Simulation summary

Q: What does r2SCAN+rVV10 give for CsKLiCl3 [Cmcm]?
A: The m$_e$* is 0.47 mₑ.

Q: What does DFT-r2SCAN give for BaSr2O3 [Immm]?
A: The m$_e$* is 0.53 mₑ.

Q: What does r2SCAN+U give for NiSb2O4 [P42/mbc]?
A: The m$_e$* is 0.97 mₑ.

Q: What does r2SCAN+rVV10 give for LaBaAs$_2$S$_6$ [P2$_1$/c]?
A: The m$_e$* is 1.00 mₑ.

Task: estimate the DFT-r2SCAN result for TiUNa$_2$Se$_4$ [P2/m].
Answer: m$_e$* 1.70 mₑ

Task: estimate the r2SCAN+U result for PaNi$_2$Rb$_3$O$_6$ [C2/m].
Answer: m$_e$* 16.00 mₑ

Q: What does r2SCAN+rVV10 give for ordered Cs$_{0.25}$Rb$_{0.75}$Cl [Pm-3m]?
A: The m$_e$* is 0.44 mₑ.

Q: What does DFT-r2SCAN give for CsGdZnO3 [Cmcm]?
A: The m$_e$* is 0.39 mₑ.

Task: estimate the r2SCAN+rVV10 result for BaSrMgAs2 [Cmc21].
Answer: m$_e$* 0.37 mₑ

Task: estimate the DFT-r2SCAN result for LaBiO3 [R-3].
Answer: m$_e$* 0.73 mₑ

Task: estimate the r2SCAN+rVV10 result for Cd2ZrF8·6H2O [C2/c].
Answer: m$_e$* 0.57 mₑ

Task: estimate the r2SCAN+rVV10 result for KPuGeS3 [P21/m].
Answer: m$_e$* 1.90 mₑ

Task: estimate the DFT-r2SCAN result for MgCu$_2$O$_3$ [Pmmn].
Answer: m$_e$* 4.20 mₑ

Task: estimate the DFT-r2SCAN result for GdZnSbO [P4/nmm].
Answer: m$_e$* 0.40 mₑ

Task: estimate the r2SCAN+U result for weberite-type CrMgAg$_2$F$_7$.
Answer: m$_e$* 0.64 mₑ

Task: estimate the r2SCAN+U+rVV10 result for FeBr$_2$·4H$_2$O [P2$_1$/c].
Answer: m$_e$* 27.00 mₑ

Q: What does DFT-r2SCAN give for RbNaCeO3 [P21/m]?
A: The m$_e$* is 45.00 mₑ.

Q: What does DFT-r2SCAN give for BaSrC$_2$O$_6$ [C2/c]?
A: The m$_e$* is 1.10 mₑ.

Q: What does DFT-r2SCAN give for NaSiBO4 [P63]?
A: The m$_e$* is 0.53 mₑ.

Q: What does r2SCAN+rVV10 give for Sr2HgP2 [Cmc21]?
A: The m$_e$* is 0.19 mₑ.

Q: What does r2SCAN+rVV10 give for Sr5Te4Se [I4/mmm]?
A: The m$_e$* is 0.37 mₑ.

Task: estimate the r2SCAN+rVV10 result for C$_{14}$H$_{12}$N$_4$O$_4$ [P-1].
Answer: m$_e$* 3.80 mₑ

Task: estimate the r2SCAN+rVV10 result for Sn$_2$In$_2$Te$_5$ [C2/m].
Answer: m$_e$* 0.28 mₑ

Q: What does r2SCAN+U give for monoclinic manganese metagermanate?
A: The m$_e$* is 0.37 mₑ.

Task: estimate the r2SCAN+rVV10 result for HgCuCs$_2$Br$_6$ [I4/mmm].
Answer: m$_e$* 2.60 mₑ

Q: What does r2SCAN+rVV10 give for NpAuRbTe$_3$ [Cmcm]?
A: The m$_e$* is 4.40 mₑ.

Q: What does r2SCAN+rVV10 give for Ho$_2$NdK$_3$S$_6$ [C2/m]?
A: The m$_e$* is 0.56 mₑ.

Task: estimate the DFT-r2SCAN result for Ca3Sn2Si4O14 [C2/c].
Answer: m$_e$* 1.70 mₑ

Task: estimate the DFT-r2SCAN result for Yb$_2$Ba$_3$O$_5$Cl$_2$ [I4/mmm].
Answer: m$_e$* 34.00 mₑ

Q: What does r2SCAN+U+rVV10 give for MnBr$_2$·2H$_2$O [C2/m]?
A: The m$_e$* is 0.37 mₑ.

Q: What does DFT-r2SCAN give for Li2AgAlF6 [R3]?
A: The m$_e$* is 0.66 mₑ.

Q: What does r2SCAN+rVV10 give for BiNaRbCs [P-3m1]?
A: The m$_e$* is 0.14 mₑ.